r2SCAN+rVV10 predicts that TlInCl<sub>2</sub> (No. 38) has a change of the mean refractive index with pressure of 72.90 10⁻³ per GPa, a largest acousto-optic figure of merit for longitudinal sound of 368.6 10⁻¹⁵ s³/kg and a largest Brillouin figure n⁷p²/ρv of 4024.1 10⁻⁹ m² s/kg.
r²SCAN gives K2MgH4 (I4/mmm) a change of the mean refractive index with pressure of 7.05 10⁻³ per GPa, a largest stress-optic coefficient of 9.04 per TPa, a largest acousto-optic figure of merit for longitudinal sound of 1.43 10⁻¹⁵ s³/kg and a largest Brillouin figure n⁷p²/ρv of 76.8 10⁻⁹ m² s/kg.
r2SCAN+rVV10 gives K2SnGeH6 (Pm) a change of the mean refractive index with pressure of 82.93 10⁻³ per GPa, a largest stress-optic coefficient of 54.57 per TPa, a largest acousto-optic figure of merit for longitudinal sound of 209.22 10⁻¹⁵ s³/kg and a largest Brillouin figure n⁷p²/ρv of 2605 10⁻⁹ m² s/kg.
r2SCAN+rVV10 gives RbHSe (No. 26) a change of the mean refractive index with pressure of 42.57 10⁻³ per GPa, a largest stress-optic coefficient of 19.6 per TPa, a largest acousto-optic figure of merit for longitudinal sound of 66.66 10⁻¹⁵ s³/kg and a largest Brillouin figure n⁷p²/ρv of 925.2 10⁻⁹ m² s/kg.
r2SCAN+rVV10 predicts that Pb<sub>2</sub>SnCl<sub>6</sub> (No. 62) has a change of the mean refractive index with pressure of 42.88 10⁻³ per GPa, a largest stress-optic coefficient of 27.76 per TPa, a largest acousto-optic figure of merit for longitudinal sound of 135.38 10⁻¹⁵ s³/kg and a largest Brillouin figure n⁷p²/ρv of 1350 10⁻⁹ m² s/kg.
r2SCAN+rVV10 gives CsNO3 (Pmmn) a change of the mean refractive index with pressure of 22.16 10⁻³ per GPa, a largest stress-optic coefficient of 11.6 per TPa, a largest acousto-optic figure of merit for longitudinal sound of 17.42 10⁻¹⁵ s³/kg and a largest Brillouin figure n⁷p²/ρv of 223.6 10⁻⁹ m² s/kg.
r2SCAN+rVV10 gives BiMgO(BO3) (Pnma) a change of the mean refractive index with pressure of 9.30 10⁻³ per GPa, a largest stress-optic coefficient of 12.32 per TPa, a largest acousto-optic figure of merit for longitudinal sound of 18.2 10⁻¹⁵ s³/kg and a largest Brillouin figure n⁷p²/ρv of 355.2 10⁻⁹ m² s/kg.
r2SCAN+rVV10 gives BeV<sub>2</sub>O<sub>6</sub> (No. 15) a change of the mean refractive index with pressure of 42.92 10⁻³ per GPa, a largest stress-optic coefficient of 33.4 per TPa, a largest acousto-optic figure of merit for longitudinal sound of 52.69 10⁻¹⁵ s³/kg and a largest Brillouin figure n⁷p²/ρv of 1042.3 10⁻⁹ m² s/kg.
r2SCAN+rVV10 predicts that CsAgO (No. 139) has a change of the mean refractive index with pressure of 28.66 10⁻³ per GPa, a largest stress-optic coefficient of 29.6 per TPa, a largest acousto-optic figure of merit for longitudinal sound of 51.27 10⁻¹⁵ s³/kg and a largest Brillouin figure n⁷p²/ρv of 370.2 10⁻⁹ m² s/kg.
r2SCAN+rVV10 gives Cs<sub>2</sub>HfI<sub>6</sub> (No. 164) a change of the mean refractive index with pressure of 87.85 10⁻³ per GPa, a largest stress-optic coefficient of 47.6 per TPa, a largest acousto-optic figure of merit for longitudinal sound of 259.41 10⁻¹⁵ s³/kg and a largest Brillouin figure n⁷p²/ρv of 1472.9 10⁻⁹ m² s/kg.
r2SCAN+rVV10 predicts that YAs2O4I (Amm2) has a change of the mean refractive index with pressure of 23.74 10⁻³ per GPa, a largest stress-optic coefficient of 22.67 per TPa, a largest acousto-optic figure of merit for longitudinal sound of 32.37 10⁻¹⁵ s³/kg and a largest Brillouin figure n⁷p²/ρv of 1198 10⁻⁹ m² s/kg.
r2SCAN+rVV10 predicts that RbBr<sub>3</sub> (No. 4) has a change of the mean refractive index with pressure of 71.90 10⁻³ per GPa, a largest acousto-optic figure of merit for longitudinal sound of 370.77 10⁻¹⁵ s³/kg and a largest Brillouin figure n⁷p²/ρv of 3578 10⁻⁹ m² s/kg.
r²SCAN gives LuBi<sub>2</sub>O<sub>4</sub>Cl (No. 123) a change of the mean refractive index with pressure of 10.25 10⁻³ per GPa, a largest stress-optic coefficient of 9.87 per TPa and a largest acousto-optic figure of merit for longitudinal sound of 14.8 10⁻¹⁵ s³/kg.
r2SCAN+rVV10 gives Sr3SbI3 (Pm-3m) a change of the mean refractive index with pressure of 28.57 10⁻³ per GPa, a largest stress-optic coefficient of 29.61 per TPa, a largest acousto-optic figure of merit for longitudinal sound of 33.68 10⁻¹⁵ s³/kg and a largest Brillouin figure n⁷p²/ρv of 809 10⁻⁹ m² s/kg.
r²SCAN gives CsNa<sub>2</sub>BP<sub>2</sub> (No. 139) a change of the mean refractive index with pressure of 18.92 10⁻³ per GPa, a largest stress-optic coefficient of 61.46 per TPa, a largest acousto-optic figure of merit for longitudinal sound of 38.9 10⁻¹⁵ s³/kg and a largest Brillouin figure n⁷p²/ρv of 1212.2 10⁻⁹ m² s/kg.
r2SCAN+rVV10 gives YAs<sub>2</sub>O<sub>4</sub>Cl (No. 38) a change of the mean refractive index with pressure of 17.23 10⁻³ per GPa, a largest stress-optic coefficient of 24.03 per TPa, a largest acousto-optic figure of merit for longitudinal sound of 16.46 10⁻¹⁵ s³/kg and a largest Brillouin figure n⁷p²/ρv of 734 10⁻⁹ m² s/kg.